Simulation summary

Compound	Symmetry	Case	Functional	Remark	Result
alpha-quartz SiO2	P3221	C on O's site next to Mg on Si's site	HSE06 hybrid DFT	C_O–Mg_Si(-3) may not be converged	net magnetic moment of the defect with charge -3 1 μB
monoclinic ordered Hf0.5Zr0.5O2	#7	Hf-site W paired with a missing Hf atom (WHf–VHf), ordered mixed crystal	HSE06 hybrid DFT	the host may rearrange around W_Hf–v_Hf(+1); W_Hf–v_Hf can rearrange into a lower defect; a level of W_Hf–v_Hf may be missing	net magnetic moment of the defect with charge +1 1 μB
4H-CSi	#186	Si-site Ge paired with Si-site Ti (GeSi–TiSi)	HSE06 hybrid DFT	-	net magnetic moment of the defect with charge 0 0 μB; net magnetic moment of the defect with charge -1 1 μB
monoclinic O2Zr	-	Zr-site Mg paired with Zr-site Ti (MgZr–TiZr)	HSE06 hybrid DFT	the host may rearrange around Mg_Zr–Ti_Zr(+1)	net magnetic moment of the defect with charge +1 1 μB
beta-Si3N4	P63/m	C on Si's site next to a vacancy of Si	HSE06 hybrid DFT	C_Si–v_Si(-4) may not be converged; C_Si–v_Si can rearrange into a lower defect	net magnetic moment of the defect with charge -4 0 μB
rutile GeO2	P42/mnm	Al on Ge's site next to Sb on Ge's site	HSE06 hybrid DFT	-	net magnetic moment of the defect with charge 0 0 μB
monoclinic HfO2	P21/c	Ti on Hf's site next to Y on Hf's site	HSE06 hybrid DFT	-	net magnetic moment of the defect with charge 0 1 μB; net magnetic moment of the defect with charge -1 0 μB; net magnetic moment of the defect with charge -2 1 μB; net magnetic moment of the defect with charge -3 2 μB
α-Al2O3	-	Al-site Ti paired with Al-site Y (TiAl–YAl)	HSE06 hybrid DFT	-	net magnetic moment of the defect with charge +2 1 μB; net magnetic moment of the defect with charge +1 0 μB; net magnetic moment of the defect with charge 0 1 μB; net magnetic moment of the defect with charge -1 2 μB; net magnetic moment of the defect with charge -2 3 μB
diamond cubic Si	#227	substitutional N paired with interstitial Ni (N_Si–Ni_i)	HSE06 hybrid DFT	the host may rearrange around N_Si–Ni_i(0)	net magnetic moment of the defect with charge 0 1 μB
beta-Ga2O3	#12	Ga-site Si paired with Ga-site Zr (SiGa–ZrGa)	HSE06 hybrid DFT	-	net magnetic moment of the defect with charge +2 0 μB
wurtzite AlN	-	Al-site Hf paired with Al-site Zr (HfAl–ZrAl)	HSE06 hybrid DFT	-	net magnetic moment of the defect with charge +2 0 μB; net magnetic moment of the defect with charge +1 1 μB; net magnetic moment of the defect with charge 0 2 μB; net magnetic moment of the defect with charge -1 1 μB
zircon-type O4SiZr	-	Zr-site Y paired with a missing O atom (YZr–VO)	HSE06 hybrid DFT	-	net magnetic moment of the defect with charge +1 0 μB; net magnetic moment of the defect with charge -1 0 μB
molybdenite (MoS2)	#194	Mo-site Nb paired with a missing Mo atom (NbMo–VMo)	HSE06 hybrid DFT	Nb_Mo–v_Mo(-3) may not be converged	net magnetic moment of the defect with charge -3 0 μB
CuAu-I ordered InGaAs2	P-4m2	Sn on In's site next to a vacancy of In, an ordered alloy	HSE06 hybrid DFT	Sn_In–v_In can rearrange into a lower defect	net magnetic moment of the defect with charge 0 2 μB; net magnetic moment of the defect with charge -1 1 μB; net magnetic moment of the defect with charge -2 0 μB
wurtzite GaN	#186	Ga-site Sc paired with interstitial Li (Sc_Ga–Li_i)	HSE06 hybrid DFT	-	net magnetic moment of the defect with charge +1 0 μB
bixbyite In2O3	#206	O-site C paired with In-site Zr (CO–ZrIn)	HSE06 hybrid DFT	-	net magnetic moment of the defect with charge 0 1 μB
zinc-blende GaP	-	Ga-site Mg paired with P-site Te (MgGa–TeP)	HSE06 hybrid DFT	-	net magnetic moment of the defect with charge 0 0 μB
rutile SnO2	P42/mnm	vacancy of Sn next to interstitial H	HSE06 hybrid DFT	v_Sn–H_i can rearrange into a lower defect	net magnetic moment of the defect with charge -2 1 μB; net magnetic moment of the defect with charge -3 0 μB
alpha-Ge	-	substitutional B paired with substitutional Si (BGe–SiGe)	HSE06 hybrid DFT	-	net magnetic moment of the defect with charge -1 0 μB
zinc-blende SiGe	F-43m	As on Si's site next to interstitial O, an ordered alloy	HSE06 hybrid DFT	As_Si–O_i(+1) can rearrange into a lower defect	net magnetic moment of the defect with charge +1 0 μB
cubic BN	#216	B-site C paired with B-site Mg (CB–MgB)	HSE06 hybrid DFT	-	net magnetic moment of the defect with charge +1 1 μB; net magnetic moment of the defect with charge 0 0 μB; net magnetic moment of the defect with charge -2 0 μB
wurtzite BeO	#186	Be-site B paired with a missing O atom (BBe–VO)	HSE06 hybrid DFT	B_Be–v_O(-5) can rearrange into a lower defect; B_Be–v_O(-5) is lower with its parts further apart; some electrons of B_Be–v_O(-5) may be the host's own; B_Be–v_O(-5) may not be converged; B_Be–v_O can rearrange into a lower defect	net magnetic moment of the defect with charge -5 0 μB
cubic AsGa	-	Ga-site In paired with As-site S (InGa–SAs)	HSE06 hybrid DFT	-	net magnetic moment of the defect with charge +1 0 μB
hexagonal La2O3	#164	O-site F (FO)	HSE06 hybrid DFT	-	net magnetic moment of the defect with charge +1 0 μB; net magnetic moment of the defect with charge -1 0 μB